Calculated properties

Cd2FeHgTe4 (Pmm2, no. 25) by N12 -> largest spin moment on one atom 3.010 μB
CuFeBr2I2 (P1, no. 1), +2% isotropic strain within the (010) plane by WC -> largest spin moment on one atom 3.437 μB
RuInF6 (R-3m, no. 166) by MGGAC (remark: not the ground state) -> largest spin moment on one atom 2.147 μB
Cs2CuNiCl6 (P-3m1, no. 164), in the Rb2CuNiCl6 lattice by HSE06 hybrid DFT -> largest spin moment on one atom 1.642 μB